LC-ωPBE run on LaBiO2S in No. 156 finished: theoretical band gap = 8.10 eV
HSE run on TaNb2Rh3 in No. 123 finished: theoretical band gap = 0.00 eV
HSE run on Ca4Au4BiSb3 in P-43m, on the lattice of Sr4Au4BiSb3 finished: theoretical band gap = 0.00 eV
DFT-LDA run on Pt5Se6Te4 in P3m1, +2.25% uniaxial strain along [11-20], other dimensions held finished: theoretical band gap = 0.00 eV
vdW-DF run on Sr6GeO8 in No. 225 finished: theoretical band gap = 1.91 eV
DFT-LDA run on CdSe in No. 225, under 0.5 GPa pressure finished: theoretical band gap = 0.00 eV; vs experiment: CdSe (phase not stated) at ambient pressure: band gap = 1.73 eV (bulk (large) crystals)
r²SCAN+rVV10 run on CoNiCu4 in No. 123 finished: theoretical band gap = 0.00 eV
r²SCANh run on langasite-type Ca3Ga3Si2NbO14 finished: theoretical band gap = 5.10 eV
GGA-PBEsol run on Ca2Cu3Sb in No. 166 finished: theoretical band gap = 0.00 eV
HSE run on BaH4O2BrCl in No. 8 finished: theoretical band gap = 6.12 eV
PBE0 run on Zn2SnO4 in No. 65 finished: theoretical band gap = 3.18 eV
HSE run on Sc2Ti3N4 in No. 164, constrained to the Sc2Hf3N4 lattice finished: theoretical band gap = 0.00 eV
HSE12s run on theta-TaN in P-6m2 finished: theoretical band gap = 0.00 eV; vs experiment: TaN (ε, hexagonal B35): band gap = 0 eV (a metal, no gap)
LDA (VWN) run on AlBP2 in No. 115, uniaxial [110] strain of -0.5% finished: theoretical band gap = 0.55 eV
HSE run on YRhNi2 in No. 12 (remark: doubtful: it relaxed to a cell whose proportions differ from the given one's by over 8%) finished: theoretical band gap = 0.00 eV
HSE run on K2MgZnSTe2 in Cm finished: theoretical band gap = 3.03 eV